bare TiN(100) slab, iodoethane adsorbed, 1.16 nm² cell by rev-vdW-DF2//r²SCAN+rVV10 (remark: not checked against measurements) -> energy change on adsorption of the intact molecule (negative if bound) -0.60 eV
clean Ru(10-10) surface, tetrakis(dimethylamido)hafnium adsorbed on a full inhibitor layer of (dimethylamino)trimethylsilane (bound by SiMe3(NMe2) → SiC5H14N* + ½ H2; 2.2 per nm²), 0.92 nm² cell by rev-vdW-DF2//r²SCAN+rVV10 (remark: not checked against measurements; crowded by its periodic images; its electronic state is in doubt; r2SCAN+rVV10's magnetism here may be an artefact; the inhibitors move aside, over an unknown barrier) -> energy change on adsorption of the intact molecule (negative if bound) -0.93 eV
OH-terminated amorphous SiO2 (4.1 OH nm⁻²), triisobutylaluminium adsorbed on a full inhibitor layer of (dimethylamino)trimethylsilane (bound by SiMe3(NMe2) + H* → SiC3H9* + C2H7N; 2.8 per nm²), 1.45 nm² cell by ωB97M-V//r²SCAN+rVV10 (remark: not checked against measurements; one patch of a glass that a learned potential made; the slab has a lower form) -> energy change on adsorption of the intact molecule (negative if bound) -0.83 eV
non-crystalline Si3N4 with 4.3 surface NH2 and 4.3 surface NH per square nanometer, tetrakis(dimethylamido)hafnium adsorbed on a full inhibitor layer of 1,2-ethanedithiol (bound by ethanedithiol + NH2* → C2H5S2* + NH3; 3.4 per nm²), 1.16 nm² cell by ωB97M-V//r²SCAN+rVV10 (remark: not checked against measurements; one patch of a glass that a learned potential made; the reference layer relaxed to a lower form; the slab has a lower form) -> energy change on adsorption of the intact molecule (negative if bound) -0.91 eV
clean Cu(111) surface, bis(cyclopentadienyl)dimethylhafnium adsorbed on a full inhibitor layer of acetylacetone (enol) (bound by Hacac → C5H7O2* + ½ H2; 2.7 per nm²), 1.48 nm² cell by optB88-vdW//r²SCAN+rVV10 (remark: not checked against measurements) -> energy change on adsorption of the intact molecule (negative if bound) -0.86 eV
amorphous MoO3 with 4.1 OH per nm² (a model of molybdenum's native oxide), MoO2Cl2 adsorbed on a full inhibitor layer of ethanol (bound by EtOH + OH* → C2H5O* + H2O; 3.4 per nm²), less one molecule per cell,, 1.46 nm² cell by rev-vdW-DF2//r²SCAN+rVV10 (remark: not checked against measurements; one patch of a glass that a learned potential made) -> energy change on adsorption of the intact molecule (negative if bound) -0.70 eV
amorphous Al2O3 with 7.2 OH per nm², trimethylindium adsorbed on a full inhibitor layer of (dimethylamino)trimethylsilane (bound by SiMe3(NMe2) + H* → SiC3H9* + C2H7N; 2.7 per nm²), less one molecule per cell,, 1.11 nm² cell by HSE06-D3(BJ)//r²SCAN+rVV10 (remark: not checked against measurements; one patch of a glass that a learned potential made; the slab has a lower form) -> energy change on adsorption of the intact molecule (negative if bound) -1.35 eV
amorphous HfO2 with 6.7 OH per nm², tris(methylcyclopentadienyl)yttrium adsorbed on a full inhibitor layer of butanethiol (bound by BuSH + OH* → C4H9S* + H2O; 3.3 per nm²), less one molecule per cell,, 1.19 nm² cell by rev-vdW-DF2//r²SCAN+rVV10 (remark: not checked against measurements; one patch of a glass that a learned potential made) -> energy change on adsorption of the intact molecule (negative if bound) -1.20 eV
Cu2O(100) model of the Cu native oxide, with 5.6 bridging OH sites per nm², tetrakis(dimethylamido)hafnium adsorbed on a full inhibitor layer of acetylacetone (enol) (bound by Hacac + OH* → C5H7O2* + H2O; 2.8 per nm²), less one molecule per cell,, 1.43 nm² cell by optB88-vdW//r²SCAN+rVV10 (remark: not checked against measurements) -> energy change on adsorption of the intact molecule (negative if bound) -1.27 eV
amorphous InGaZnO4 with 6.9 OH per nm², (cyclopentadienyl)tris(dimethylamido)hafnium adsorbed, 1.16 nm² cell by r²SCAN+rVV10 (remark: not checked against measurements; one patch of a glass that a learned potential made; the slab has a lower form) -> energy change on adsorption of the intact molecule (negative if bound) -2.53 eV
H-capped germanium (100)-(2×1) surface, one H on each atom of the dimers, tetrakis(dimethylamido)hafnium adsorbed, 1.28 nm² cell by rev-vdW-DF2//r²SCAN+rVV10 (remark: not checked against measurements) -> energy change on adsorption of the intact molecule (negative if bound) -0.60 eV
clean W(110) surface, HfCl4 adsorbed on a full inhibitor layer of imidazole (bound by imidazole → C3H3N2* + ½ H2; 6.1 per nm²), less one molecule per cell,, 1.48 nm² cell by optB88-vdW//r²SCAN+rVV10 (remark: not checked against measurements; the inhibitors move aside, over an unknown barrier) -> energy change on adsorption of the intact molecule (negative if bound) -1.27 eV